amorphous indium gallium oxide with an atomic In:Ga ratio of 1:2, metal with a share of the trapped electrons at an O vacancy (charge 0) by LAK on r2SCAN geometries (remark: such values missed their lab check, which had only other elements; a learned potential made the glass; some sites may ionize in a larger cell; some sites include a lasting rearrangement of the glass) -> mean absolute nuclear quadrupole coupling constant C_Q of indium-115 across the 5 sites with 5 bonded oxygen neighbours 278 MHz